DFT results

r2SCAN gives the Au_{i} defect in zinc-blende ZnS (minimum-energy geometry along the jump path) (remark: not checked against measurements) a lowest principal value of the force dipole tensor at defect charge q = +1, Fermi level at the top of the valence band (positive when it dilates the crystal) of 12.1 eV, a middle eigenvalue of the elastic dipole tensor, charge state +1, E_F at the valence band maximum (positive for lattice expansion) of 14.5 eV and a most positive principal value of the elastic dipole tensor for charge state +1, Fermi level pinned at the VBM (positive for an expansive defect) of 16.9 eV. r2SCAN+rVV10 predicts that (Be, Ge) co-doped layered hexagonal AlN with 4.17% Be and 4.17% Ge on the cation sites, layers held flat (σ = 0, single SQS configuration, Al44Be2Ge2N48) (remark: not checked against measurements) has a relative energy with respect to the wurtzite phase of 246.4 meV per formula unit. r2SCAN predicts that ZrO2 in P2_1/c, #14 (baddeleyite-type, a < b < c setting, β = 99°, fully relaxed uniaxial tension in the [001] direction) has a strain perpendicular to both the pulling direction and [010] at 8.1% axial extension of -0.6 %. r2SCAN+rVV10 gives 4-atom Pd cluster on the Al(111) surface (without surface reaction) (remark: this method missed its lab check; a larger cell may hold a lower, longer shape; rests on an intact structure that is metastable against reacting with the surface) an energy of the heaped or upright form relative to the flat-lying form of 1.81 eV. HSE06 predicts that the (Hf_{Si} + Hf_{Si}) complex in α-quartz SiO2 (charge -1, spin 1/2, about C1 symmetry, nucleus: O with 1 Si at 1.59 Å and 1 Hf at 1.95 Å, 1.95 Å from the atom with the most spin) has an oxygen-17 hyperfine interaction tensor eigenvalue closest to zero of -15.8 MHz, a ¹⁷O principal hyperfine coupling constant (middle by magnitude) of -16.1 MHz, a ¹⁷O principal hyperfine coupling constant (largest in magnitude) of -21.5 MHz and a core correction A_1c to the ¹⁷O Fermi-contact hyperfine coupling of 0.83 MHz. r2SCAN ΔSCF gives a Ga atom (with a share of the trapped electrons; neighbours O at 1.91, 1.96 and 1.99 Å; nearest metal Zn at 2.46 Å; 1.59 Å from the defect) at an O vacancy (charge 0; the missing O was bonded to 2 Ga and 1 Zn; nearest metals Ga at 1.6 Å, Zn at 1.8 Å, Ga at 2.3 Å, Ga at 2.5 Å and Zn at 3.4 Å) in amorphous Ga-Zn oxide (Ga:Zn = 2:1) (remark: not checked against measurements; a learned potential made the glass) a Ga 2p chemical shift in binding energy, referenced to the average of all Ga sites in the defect-free film of -0.66 eV. r2SCAN+rVV10 gives the etch step H2O2(g) → H2O (near the surface, with no covalent bond to it) + O (on the site's neighbour Ge and a further Ge), with the surface's Ge-Ge parted (the first reaction of H2O2 near the Si-Ge back bond of (*Ge)(*GeH)(*Si)SiH) on dimerized Si0.5Ge0.5(100)-(2×1) with all dimer atoms singly capped by hydrogen (near the site: one Ge that starts bonded to Si at 2.40, Ge at 2.43, Ge at 2.45 and Ge at 2.45 Å, 1.22 nm² cell) (remark: not checked against measurements; one random arrangement of the alloy) an adsorption energy E_ads before reaction (negative = exothermic) of -0.32 eV. PBEsol gives one Mn atom adsorbed on the Ti(0001) slab with an applied equibiaxial tensile strain of 3% (remark: not checked against measurements; functionals disagree on its spin) an E_exch, barrier for swapping with a top-layer atom of 0.337 eV. PBEsol on rescaled r2SCAN geometries (VASP) predicts that Li interstitial at the (111) ISF in C in Fd-3m, #227 (q = +1, with respect to the lowest-energy site in the bulk) (remark: not checked against measurements) has a site energy at 1.0 Å from the fault center with 6 C neighbors of -0.976 eV. HSE06 predicts that interstitial C in wurtzite BeO in P63mc (remark: a lower state may be missing; the host's gap may be too narrow; this method missed its lab check) has a transition level ε(2+/4+) measured from the VBM of 1.88 eV, a transition level ε(2+/4+) measured down from the CBM of 7.68 eV, a transition level ε(1+/2+) measured from the VBM of 3.41 eV, a transition level ε(1+/2+) measured down from the CBM of 6.16 eV, a transition level ε(2-/1-) measured from the VBM of 6.50 eV and a transition level ε(2-/1-) measured down from the CBM of 3.07 eV. r2SCAN gives amorphous Zr2Al2O7 with one added Ca atom (charge q = +2, average of all cells) (remark: a learned potential made the glass) a Bader charge on the calcium (Ca) atom at the migration transition state of 1.54 e, a total magnetisation at the diffusion saddle point of 0.0 μB, a Ca nearest-neighbor distance at the top of the migration barrier of 2.15 Å and an elastic strain energy of the glass network at the migration transition state of 4.78 eV. r2SCAN predicts that interfacial Sb in the Mo(110)/Si3N4(0001) coincidence interface (beta polymorph of Si3N4) (solute occupying an Mo site 1.1 Å from the interface plane, one per 1.05 nm², surface cells matched 15:2, rotated by 19.5°, Si3N4 strained 3.6% and 1.5%) (remark: not checked against measurements; an idealized interface, with no sites tried inside the Si3N4) has an impurity segregation energy with respect to the substitutional position in bulk Mo (negative = attractive) of -0.31 eV. PBEsol ΔSCF on r2SCAN+rVV10 geometries gives a C atom (in C5H16NSi, which has no bond to the surface; bonded to 3 H and Si; one of 3 alike) of reacted SiMe3(NMe2) (turned into C5H16NSi (with H from the slab, with no bond to the surface)) on a-Ta2O5 functionalized with OH at 4.7 groups/nm² (θ = 0.79 nm⁻²) (remark: not checked against measurements; one small patch, and a learned potential made the glass; the surface is metastable, as it has a lower form; other products may be lower) a ΔE_B(C 1s) relative to C bound to one Si and 3 H in gaseous (CH3)3SiN(CH3)2 of 0.03 eV. r2SCAN+rVV10 predicts that the reaction GeH4(g) → GeH3* + H* (dissociative adsorption; GeH3 goes to the In adatom and H to the N rest atom) at an adatom and the nearest rest atom (bare In and bare N) on 2×2 In adatom structure of clean InN(000-1) (1.30 nm² surface cell) (remark: not checked against measurements) has an E_ads before reaction (negative = bound) of -0.39 eV and a reaction energy relative to the separated reactants of -3.21 eV. LDA predicts that antipolar orthorhombic (Pbca) HfO2 with N on 1.56% of the anion sites and H on 1.56% of the anion sites (fully relaxed Hf32O62NH supercell) (remark: not checked against measurements) has an energy above the polar orthorhombic phase (Pca2_1) of -17.2 meV per formula unit. ωB97M-V/SMD//B3LYP-D4 with no outer waters predicts that aqueous [Pt(C2H6NO)(H2O)2]⁺ (square planar, singlet, ligand bound by 1 alcohol O and 1 amine N; ligand, in any protonation state: ethanolamine) has a net atomic charge of platinum from intrinsic atomic orbitals of 0.82 e, an intrinsic atomic orbital charge on the ethanolamine ligand of -0.21 e, a mean IAO partial charge on the H₂O ligands of 0.20 e and an intrinsic atomic orbital (IAO) charge of the most positive hydrogen of 0.449 e.